hydroxylated α-cristobalite SiO2(101) (single silanols, 4.9 OH/nm²), band of the O-H stretch of hydrogen-bonded OH bonded to Si (the higher in wavenumber of 2 such; one mode per cell) at the reacting site after the step O-H* + Hf(MeCp)2Me(OMe) → O-Hf(MeCp)2(OMe)* + CH4, A_cell = 1.6 nm² by PBEsol (remark: not checked against measurements; the product may have lower forms; rough, from few k-points) => infrared intensity (per cell, summed over both in-plane directions) 910 km/mol
clean Si(001)-2×1, band of the antisymmetric deformation of CH3 bonded to Si (2 modes per cell) at the reacting site after the step SiH3CH3(g) → SiH2CH3* + H* (at neighbouring atoms of two dimers in one row (bare Ge and bare Ge)), 2.4 nm² cell by PBEsol (remark: not checked against measurements; the product may have lower forms) => infrared intensity (per cell, field normal to the surface) 0.2 km/mol